Formula, Space group, Case, Theory, Remark, Result
Ag₄(SO₄)Te, P2₁3, p-type carriers, r2SCAN+SOC, "The undoped crystal's own electrons and holes change the coefficient by 10 μV/K or more up to 10¹⁸ per cm³ at 900 K, and the second set's often at heavier doping and lower temperature too. Those values hang on the gap, and on giving electrons and holes the same relaxation time. r2SCAN usually makes a gap too narrow. HSE06 gives these bands a gap of 1.73 eV; The holes are so heavy that they may hop rather than move in bands, which the calculation assumes", absolute Seebeck coefficient S(T = 600 K) at doping level N = 1e+18 cm⁻³ 775 μV/K; absolute Seebeck coefficient S(T = 600 K) at doping level N = 1e+19 cm⁻³ 576 μV/K; absolute Seebeck coefficient S(T = 600 K) at doping level N = 1e+20 cm⁻³ 378 μV/K; absolute Seebeck coefficient S(T = 600 K) at doping level N = 1e+21 cm⁻³ 180 μV/K
Ti₂Sn₃O₁₀, Cmm2, electron carriers, r2SCAN+SOC, -, absolute Seebeck coefficient S(T = 600 K) at doping level N = 1e+18 cm⁻³ -628 μV/K; absolute Seebeck coefficient S(T = 600 K) at doping level N = 1e+19 cm⁻³ -430 μV/K; absolute Seebeck coefficient S(T = 600 K) at doping level N = 1e+20 cm⁻³ -236 μV/K; absolute Seebeck coefficient S(T = 600 K) at doping level N = 1e+21 cm⁻³ -83 μV/K
LaY₂ScSe₆, R3, electron carriers, HSE06+SOC, -, absolute Seebeck coefficient S(T = 600 K) at doping level N = 1e+18 cm⁻³ -752 μV/K; absolute Seebeck coefficient S(T = 600 K) at doping level N = 1e+19 cm⁻³ -554 μV/K; absolute Seebeck coefficient S(T = 600 K) at doping level N = 1e+20 cm⁻³ -356 μV/K; absolute Seebeck coefficient S(T = 600 K) at doping level N = 1e+21 cm⁻³ -167 μV/K
maricite-type AgMgVO₄, -, p-type carriers, r2SCAN+SOC, -, absolute Seebeck coefficient S(T = 600 K) at doping level N = 1e+18 cm⁻³ 825 μV/K; absolute Seebeck coefficient S(T = 600 K) at doping level N = 1e+19 cm⁻³ 627 μV/K; absolute Seebeck coefficient S(T = 600 K) at doping level N = 1e+20 cm⁻³ 429 μV/K; absolute Seebeck coefficient S(T = 600 K) at doping level N = 1e+21 cm⁻³ 231 μV/K
NaB3H8, Pmn21, electrons, r2SCAN+SOC, -, absolute Seebeck coefficient S(T = 600 K) at doping level N = 1e+18 cm⁻³ -699 μV/K; absolute Seebeck coefficient S(T = 600 K) at doping level N = 1e+19 cm⁻³ -501 μV/K; absolute Seebeck coefficient S(T = 600 K) at doping level N = 1e+20 cm⁻³ -303 μV/K; absolute Seebeck coefficient S(T = 600 K) at doping level N = 1e+21 cm⁻³ -118 μV/K
CaBe₂As₂, P-3m1, electron carriers, HSE06+SOC, -, absolute Seebeck coefficient S(T = 600 K) at doping level N = 1e+18 cm⁻³ -670 μV/K; absolute Seebeck coefficient S(T = 600 K) at doping level N = 1e+19 cm⁻³ -472 μV/K; absolute Seebeck coefficient S(T = 600 K) at doping level N = 1e+20 cm⁻³ -275 μV/K; absolute Seebeck coefficient S(T = 600 K) at doping level N = 1e+21 cm⁻³ -94 μV/K
Rb2As3, Fmmm, holes, r2SCAN+SOC, "The undoped crystal's own electrons and holes change the coefficient by 10 μV/K or more up to 10¹⁸ per cm³ at 600 K and up to 10¹⁹ at 900 K, and the second set's often at heavier doping and lower temperature too. Those values hang on the gap, and on giving electrons and holes the same relaxation time. r2SCAN usually makes a gap too narrow. HSE06 gives these bands a gap of 0.93 eV", absolute Seebeck coefficient S(T = 600 K) at doping level N = 1e+18 cm⁻³ 518 μV/K; absolute Seebeck coefficient S(T = 600 K) at doping level N = 1e+19 cm⁻³ 346 μV/K; absolute Seebeck coefficient S(T = 600 K) at doping level N = 1e+20 cm⁻³ 167 μV/K; absolute Seebeck coefficient S(T = 600 K) at doping level N = 1e+21 cm⁻³ 51 μV/K
TiSnS₃, Pnma, electron carriers, HSE06+SOC, -, absolute Seebeck coefficient S(T = 600 K) at doping level N = 1e+18 cm⁻³ -683 μV/K; absolute Seebeck coefficient S(T = 600 K) at doping level N = 1e+19 cm⁻³ -494 μV/K; absolute Seebeck coefficient S(T = 600 K) at doping level N = 1e+20 cm⁻³ -297 μV/K; absolute Seebeck coefficient S(T = 600 K) at doping level N = 1e+21 cm⁻³ -122 μV/K
PtSnSe₄, P2/m, electron carriers, HSE06+SOC, -, absolute Seebeck coefficient S(T = 600 K) at doping level N = 1e+18 cm⁻³ -710 μV/K; absolute Seebeck coefficient S(T = 600 K) at doping level N = 1e+19 cm⁻³ -514 μV/K; absolute Seebeck coefficient S(T = 600 K) at doping level N = 1e+20 cm⁻³ -317 μV/K; absolute Seebeck coefficient S(T = 600 K) at doping level N = 1e+21 cm⁻³ -129 μV/K
MgTa2O6, P42/mnm, holes, HSE06+SOC, -, absolute Seebeck coefficient S(T = 600 K) at doping level N = 1e+18 cm⁻³ 663 μV/K; absolute Seebeck coefficient S(T = 600 K) at doping level N = 1e+19 cm⁻³ 465 μV/K; absolute Seebeck coefficient S(T = 600 K) at doping level N = 1e+20 cm⁻³ 270 μV/K; absolute Seebeck coefficient S(T = 600 K) at doping level N = 1e+21 cm⁻³ 102 μV/K
Sr₃LaTa₃O₁₂, R3m, electron carriers, HSE06+SOC, -, absolute Seebeck coefficient S(T = 600 K) at doping level N = 1e+18 cm⁻³ -660 μV/K; absolute Seebeck coefficient S(T = 600 K) at doping level N = 1e+19 cm⁻³ -462 μV/K; absolute Seebeck coefficient S(T = 600 K) at doping level N = 1e+20 cm⁻³ -273 μV/K; absolute Seebeck coefficient S(T = 600 K) at doping level N = 1e+21 cm⁻³ -118 μV/K
Bi₂SeS₂, R-3m, p-type carriers, HSE06+SOC, -, absolute Seebeck coefficient S(T = 600 K) at doping level N = 1e+18 cm⁻³ 657 μV/K; absolute Seebeck coefficient S(T = 600 K) at doping level N = 1e+19 cm⁻³ 507 μV/K; absolute Seebeck coefficient S(T = 600 K) at doping level N = 1e+20 cm⁻³ 314 μV/K; absolute Seebeck coefficient S(T = 600 K) at doping level N = 1e+21 cm⁻³ 139 μV/K
low-temperature monoclinic bismuth orthophosphate, -, electron carriers, r2SCAN+SOC, -, absolute Seebeck coefficient S(T = 600 K) at doping level N = 1e+18 cm⁻³ -690 μV/K; absolute Seebeck coefficient S(T = 600 K) at doping level N = 1e+19 cm⁻³ -492 μV/K; absolute Seebeck coefficient S(T = 600 K) at doping level N = 1e+20 cm⁻³ -297 μV/K; absolute Seebeck coefficient S(T = 600 K) at doping level N = 1e+21 cm⁻³ -122 μV/K
SrCaTi2O6, Pmc21, electrons, HSE06+SOC, -, absolute Seebeck coefficient S(T = 600 K) at doping level N = 1e+18 cm⁻³ -713 μV/K; absolute Seebeck coefficient S(T = 600 K) at doping level N = 1e+19 cm⁻³ -516 μV/K; absolute Seebeck coefficient S(T = 600 K) at doping level N = 1e+20 cm⁻³ -325 μV/K; absolute Seebeck coefficient S(T = 600 K) at doping level N = 1e+21 cm⁻³ -157 μV/K
silver hexafluorotantalate, P-31c, electron carriers, r2SCAN+SOC, "The electrons are so heavy that they may hop rather than move in bands, which the calculation assumes", absolute Seebeck coefficient S(T = 600 K) at doping level N = 1e+18 cm⁻³ -801 μV/K; absolute Seebeck coefficient S(T = 600 K) at doping level N = 1e+19 cm⁻³ -602 μV/K; absolute Seebeck coefficient S(T = 600 K) at doping level N = 1e+20 cm⁻³ -404 μV/K; absolute Seebeck coefficient S(T = 600 K) at doping level N = 1e+21 cm⁻³ -206 μV/K
dimagnesium cobalt pentahydride, P4/nmm, p-type carriers, HSE06+SOC, -, absolute Seebeck coefficient S(T = 600 K) at doping level N = 1e+18 cm⁻³ 668 μV/K; absolute Seebeck coefficient S(T = 600 K) at doping level N = 1e+19 cm⁻³ 470 μV/K; absolute Seebeck coefficient S(T = 600 K) at doping level N = 1e+20 cm⁻³ 274 μV/K; absolute Seebeck coefficient S(T = 600 K) at doping level N = 1e+21 cm⁻³ 102 μV/K
Cu₂SnO₃, Imm2, p-type carriers, r2SCAN+SOC, "The undoped crystal's own electrons and holes change the coefficient by 10 μV/K or more up to 10²¹ per cm³ at 300 K, up to 10²¹ at 600 K and up to 10²¹ at 900 K, and the second set's often at heavier doping and lower temperature too. Those values, of which some even have their sign reversed, hang on the overlap, and on giving electrons and holes the same relaxation time. r2SCAN can close a real gap. HSE06 gives these bands no gap", absolute Seebeck coefficient S(T = 600 K) at doping level N = 1e+18 cm⁻³ -15 μV/K; absolute Seebeck coefficient S(T = 600 K) at doping level N = 1e+19 cm⁻³ -14 μV/K; absolute Seebeck coefficient S(T = 600 K) at doping level N = 1e+20 cm⁻³ -8 μV/K; absolute Seebeck coefficient S(T = 600 K) at doping level N = 1e+21 cm⁻³ 45 μV/K
CaAsO₃, P-1, p-type carriers, HSE06+SOC, -, absolute Seebeck coefficient S(T = 600 K) at doping level N = 1e+18 cm⁻³ 756 μV/K; absolute Seebeck coefficient S(T = 600 K) at doping level N = 1e+19 cm⁻³ 557 μV/K; absolute Seebeck coefficient S(T = 600 K) at doping level N = 1e+20 cm⁻³ 359 μV/K; absolute Seebeck coefficient S(T = 600 K) at doping level N = 1e+21 cm⁻³ 160 μV/K
MgPtF₆, R-3, electron carriers, r2SCAN+SOC, "The electrons are so heavy that they may hop rather than move in bands, which the calculation assumes", absolute Seebeck coefficient S(T = 600 K) at doping level N = 1e+18 cm⁻³ -838 μV/K; absolute Seebeck coefficient S(T = 600 K) at doping level N = 1e+19 cm⁻³ -640 μV/K; absolute Seebeck coefficient S(T = 600 K) at doping level N = 1e+20 cm⁻³ -441 μV/K; absolute Seebeck coefficient S(T = 600 K) at doping level N = 1e+21 cm⁻³ -243 μV/K
LaPdAs, P63/mmc, electrons, r2SCAN+SOC, "The undoped crystal's own electrons and holes change the coefficient by 10 μV/K or more up to 10²¹ per cm³ at 300 K, up to 10²¹ at 600 K and up to 10²¹ at 900 K, and the second set's often at heavier doping and lower temperature too. Those values, of which some even have their sign reversed, hang on the overlap, and on giving electrons and holes the same relaxation time. r2SCAN can close a real gap. HSE06 gives these bands no gap", absolute Seebeck coefficient S(T = 600 K) at doping level N = 1e+18 cm⁻³ -1 μV/K; absolute Seebeck coefficient S(T = 600 K) at doping level N = 1e+19 cm⁻³ -2 μV/K; absolute Seebeck coefficient S(T = 600 K) at doping level N = 1e+20 cm⁻³ -13 μV/K; absolute Seebeck coefficient S(T = 600 K) at doping level N = 1e+21 cm⁻³ -75 μV/K
MgZn₂TeO₆, C2/c, p-type carriers, HSE06+SOC, -, absolute Seebeck coefficient S(T = 600 K) at doping level N = 1e+18 cm⁻³ 827 μV/K; absolute Seebeck coefficient S(T = 600 K) at doping level N = 1e+19 cm⁻³ 629 μV/K; absolute Seebeck coefficient S(T = 600 K) at doping level N = 1e+20 cm⁻³ 431 μV/K; absolute Seebeck coefficient S(T = 600 K) at doping level N = 1e+21 cm⁻³ 232 μV/K
K₅Te₃, I4/m, electron carriers, r2SCAN+SOC, "The undoped crystal's own electrons and holes change the coefficient by 10 μV/K or more up to 10¹⁸ per cm³ at 300 K, up to 10¹⁹ at 600 K and up to 10²⁰ at 900 K, and the second set's often at heavier doping and lower temperature too. Those values hang on the gap, and on giving electrons and holes the same relaxation time. r2SCAN usually makes a gap too narrow. HSE06 gives these bands a gap of 0.75 eV", absolute Seebeck coefficient S(T = 600 K) at doping level N = 1e+18 cm⁻³ -302 μV/K; absolute Seebeck coefficient S(T = 600 K) at doping level N = 1e+19 cm⁻³ -289 μV/K; absolute Seebeck coefficient S(T = 600 K) at doping level N = 1e+20 cm⁻³ -176 μV/K
RbTl(SO4)2, R32, electrons, r2SCAN+SOC, -, absolute Seebeck coefficient S(T = 600 K) at doping level N = 1e+18 cm⁻³ -647 μV/K; absolute Seebeck coefficient S(T = 600 K) at doping level N = 1e+19 cm⁻³ -449 μV/K; absolute Seebeck coefficient S(T = 600 K) at doping level N = 1e+20 cm⁻³ -254 μV/K; absolute Seebeck coefficient S(T = 600 K) at doping level N = 1e+21 cm⁻³ -78 μV/K
KAg₂PS₄, I-42m, p-type carriers, HSE06+SOC, -, absolute Seebeck coefficient S(T = 600 K) at doping level N = 1e+18 cm⁻³ 529 μV/K; absolute Seebeck coefficient S(T = 600 K) at doping level N = 1e+19 cm⁻³ 334 μV/K; absolute Seebeck coefficient S(T = 600 K) at doping level N = 1e+20 cm⁻³ 170 μV/K; absolute Seebeck coefficient S(T = 600 K) at doping level N = 1e+21 cm⁻³ 94 μV/K
AlGeTe, R-3m, electron carriers, HSE06+SOC, -, absolute Seebeck coefficient S(T = 600 K) at doping level N = 1e+18 cm⁻³ -488 μV/K; absolute Seebeck coefficient S(T = 600 K) at doping level N = 1e+19 cm⁻³ -310 μV/K; absolute Seebeck coefficient S(T = 600 K) at doping level N = 1e+20 cm⁻³ -175 μV/K; absolute Seebeck coefficient S(T = 600 K) at doping level N = 1e+21 cm⁻³ -71 μV/K
barium tetragermanate, P321, electron carriers, r2SCAN+SOC, -, absolute Seebeck coefficient S(T = 600 K) at doping level N = 1e+18 cm⁻³ -461 μV/K; absolute Seebeck coefficient S(T = 600 K) at doping level N = 1e+19 cm⁻³ -267 μV/K; absolute Seebeck coefficient S(T = 600 K) at doping level N = 1e+20 cm⁻³ -102 μV/K
ε-hafnium(II) hydride, -, electron carriers, HSE06+SOC, -, absolute Seebeck coefficient S(T = 600 K) at doping level N = 1e+18 cm⁻³ -10 μV/K; absolute Seebeck coefficient S(T = 600 K) at doping level N = 1e+19 cm⁻³ -11 μV/K; absolute Seebeck coefficient S(T = 600 K) at doping level N = 1e+20 cm⁻³ -11 μV/K; absolute Seebeck coefficient S(T = 600 K) at doping level N = 1e+21 cm⁻³ -13 μV/K
BaSi, Cmcm, holes, HSE06+SOC, -, absolute Seebeck coefficient S(T = 600 K) at doping level N = 1e+18 cm⁻³ -2 μV/K; absolute Seebeck coefficient S(T = 600 K) at doping level N = 1e+19 cm⁻³ -2 μV/K; absolute Seebeck coefficient S(T = 600 K) at doping level N = 1e+20 cm⁻³ 1 μV/K; absolute Seebeck coefficient S(T = 600 K) at doping level N = 1e+21 cm⁻³ 20 μV/K
LaTa₃O₉, C2/m, p-type carriers, HSE06+SOC, -, absolute Seebeck coefficient S(T = 600 K) at doping level N = 1e+18 cm⁻³ 765 μV/K; absolute Seebeck coefficient S(T = 600 K) at doping level N = 1e+19 cm⁻³ 566 μV/K; absolute Seebeck coefficient S(T = 600 K) at doping level N = 1e+20 cm⁻³ 368 μV/K; absolute Seebeck coefficient S(T = 600 K) at doping level N = 1e+21 cm⁻³ 171 μV/K
CsPdCl3, Ibam, holes, HSE06+SOC, "The holes are so heavy that they may hop rather than move in bands, which the calculation assumes", absolute Seebeck coefficient S(T = 600 K) at doping level N = 1e+18 cm⁻³ 770 μV/K; absolute Seebeck coefficient S(T = 600 K) at doping level N = 1e+19 cm⁻³ 571 μV/K; absolute Seebeck coefficient S(T = 600 K) at doping level N = 1e+20 cm⁻³ 373 μV/K; absolute Seebeck coefficient S(T = 600 K) at doping level N = 1e+21 cm⁻³ 178 μV/K
K2PbCr2O8, R-3m, electrons, r2SCAN+SOC, -, absolute Seebeck coefficient S(T = 600 K) at doping level N = 1e+18 cm⁻³ -677 μV/K; absolute Seebeck coefficient S(T = 600 K) at doping level N = 1e+19 cm⁻³ -478 μV/K; absolute Seebeck coefficient S(T = 600 K) at doping level N = 1e+20 cm⁻³ -280 μV/K; absolute Seebeck coefficient S(T = 600 K) at doping level N = 1e+21 cm⁻³ -98 μV/K
rock-salt CdS, Fm-3m, holes, r2SCAN+SOC, "The undoped crystal's own electrons and holes change the coefficient by 10 μV/K or more up to 10¹⁸ per cm³ at 600 K and up to 10¹⁹ at 900 K, and the second set's often at heavier doping and lower temperature too. Those values, of which some even have their sign reversed, hang on the gap, and on giving electrons and holes the same relaxation time. r2SCAN usually makes a gap too narrow. HSE06 gives these bands a gap of 1.23 eV", absolute Seebeck coefficient S(T = 600 K) at doping level N = 1e+18 cm⁻³ 728 μV/K; absolute Seebeck coefficient S(T = 600 K) at doping level N = 1e+19 cm⁻³ 606 μV/K; absolute Seebeck coefficient S(T = 600 K) at doping level N = 1e+20 cm⁻³ 409 μV/K; absolute Seebeck coefficient S(T = 600 K) at doping level N = 1e+21 cm⁻³ 210 μV/K